Computed values

Task: estimate the HSE06 on r2SCAN geometries result for an O atom (bonded to 2 Ga and 1 Zn; 3.86 Å from the defect) at an O vacancy (charge +2; the missing O was bonded to 4 Zn; nearest metals Zn at 2.4 Å, Zn at 2.8 Å, Zn at 3.0 Å, Zn at 3.1 Å and Ga at 3.6 Å) in amorphous mixed oxide of indium, gallium and zinc in the atomic proportions 1:3:6 (remark: such values missed their lab check; a learned potential made the glass; includes a lasting rearrangement of the glass).
Answer: NQCC C_Q for ¹⁷O -5.43 MHz